Calculated properties

1. CaTi2O4-type Al2MgO4, molybdenum incorporated on the aluminum sublattice (MoAl), substituted fraction x = 1/12: DFT-r2SCAN net spin moment of the cell 3 μB, largest spin moment on one atom 1.836 μB
2. orthorhombic BCrW [Pnma, No. 62], (100) surface plane, 8.8 Å slab: DFT-r2SCAN density of states within about 0.2 eV of the Fermi level 0.647 states/eV per atom
3. La5Se4S [I4/mmm]: PET-OMAD-S (machine-learned potential) elastic constant C44 3.78 GPa, Poisson's ratio (Hill average) 0.392, longitudinal speed of sound in a polycrystal 4.019 km/s, transverse speed of sound in a polycrystal 1.695 km/s, elastic Debye temperature 190.9 K
4. trigonal CdS3SeZn3 [P3m1, No. 156], neutral missing zinc atom (VZn) (site 5 of 6), 48-atom host supercell: DFT-PBEsol (remark: doubtful: the moment doesn't fit the electron count, so bands are partly filled on this k-mesh) net spin moment of the cell 0.750 μB, largest spin moment on one atom 0.144 μB